Simulation summary

When the IrCl adsorbate on the IrAl(110) slab with mixed Al–Ir termination and a pre-existing I adlayer of 4.9 atoms/nm² (surface cell area 1.02 nm²) is calculated with rev-vdW-DF2, the closest Ir(ads)–Al(surf) contact is 2.36 Å, the shortest adsorbate-surface Ir-Ir bond length is 2.79 Å, the closest Cl(ads)–Ir(surf) contact is 2.49 Å and the d(Ir–Cl) in the adsorbate is 2.31 Å.

When substitutional silicon on the yttrium site (Si<sub>Y</sub>) in cubic Y<sub>2</sub>O<sub>3</sub> in Ia-3 (charge +2, spin 1/2, on the Y site with 6 O at a mean 2.28 Å, about C1 symmetry, nucleus: Y with 6 O at 2.21 to 2.48 Å, 2.23 Å from the atom with the most spin) is calculated with DD-PBE0 on HSE06 geometries (remark: the isotropic part lacks core polarization), the isotropic part of the ⁸⁹Y hyperfine tensor is 8.58 MHz and the A<sub>dip</sub>(⁸⁹Y) (A∥ = A<sub>iso</sub> + 2A_dip) is 0.17 MHz.

We ran HISS on substitutional chromium on the magnesium site (Cr<sub>Mg</sub>) in B1 MgO (total magnetic moment 3 μB for q = +1 and 4 μB for q = 0) (remark: such values missed their lab check) and found that its photon energy of vertical emission on electron capture at charge +1, if radiative is 1.04 eV, its vertical excitation energy from the defect level to the CBM, initial charge state 0 is 4.67 eV, its vertical PL energy, valence band hole captured by the defect at q = 0 is 3.14 eV and its vertical optical ionization energy, hole to the valence band, initial charge state +1 is 6.77 eV.

When an O atom (bonded to 4 In; to 3 In without the defect; 3.98 Å from the defect) at an O vacancy with one H 3.6 Å away (charge -1; as H on metal; the missing O was bonded to 3 In and 1 Zn; the metals nearest to the vacant site are In at 1.7 Å, In at 2.0 Å, In at 2.3 Å, In at 3.5 Å and In at 3.9 Å) in non-crystalline In–Ga–Zn oxide with [In]:[Ga]:[Zn] = 10:1:1 is calculated with r2SCAN meta-GGA (remark: such values missed their lab check; a learned potential made the glass; it may ionize in a larger cell; metals trap two of the electrons, and in HSE06 such forms are almost never as stable as charge +1), the nuclear quadrupole coupling constant C_Q of ¹⁷O is 2.31 MHz and the electric field gradient asymmetry parameter is 0.63.

We ran r²SCAN with semicore states on a Ga atom (bonded to 4 O at 1.82 to 1.90 Å) in non-crystalline In–Ga–Zn oxide with [In]:[Ga]:[Zn] = 1:1:2 (defect-free quenched configuration #8) (remark: such values missed their lab check; a learned potential made the glass) and found that its ⁷¹Ga quadrupole coupling C_Q (eQV_zz/h) is 11.1 MHz.

We ran DD-PBE0 on amorphous indium gallium oxide (1:1 In:Ga) with one O replaced by Cl (O site originally coordinated by two Ga at 1.84 and 1.84 Å and one In at 2.18 Å) (remark: a learned potential made the glass; not checked against measurements; one site in one model) and found that its Fermi level, counted upwards from the conduction band minimum, at which the ion takes two electrons and parts into a neutral O vacancy and a distant ion (charge +1) is 0.48 eV.

When an O atom (bonded to 3 In and 1 Ga; 3.24 Å from the defect) at an O vacancy (charge +2; the missing O was bonded to 2 In and 1 Ga; nearest metals Ga at 2.0 Å, In at 2.3 Å, In at 2.5 Å, Ga at 2.7 Å and In at 3.0 Å) in indium gallium oxide (amorphous, 2 In per 1 Ga) is calculated with HSE06 on r²SCAN geometries (remark: such values missed their lab check; a learned potential made the glass), the nuclear quadrupole coupling constant C_Q of ¹⁷O is 1.74 MHz.

When substitutional strontium on the zinc site (Sr<sub>Zn</sub>) in ordered Mg<sub>0.5</sub>Zn<sub>0.5</sub>Se in P-4m2 (ordered alloy) is calculated with r²SCAN+rVV10 with HSE06 band edges + a polaron self-interaction correction (remark: a charge may not be stable; the host's gap may be too narrow), the ε(+/0) − E<sub>v</sub> is 0.10 eV and the E<sub>c</sub> − ε(+/0) is 2.84 eV.